Compound; Space group; Functional; Spectral reflectance at 589 nm [%]; Refractive index at 193 nm; Absorption index k at 193 nm
YPd5Se; P4/mmm; DFT-r2SCAN; 51.90; 1.260; 1.741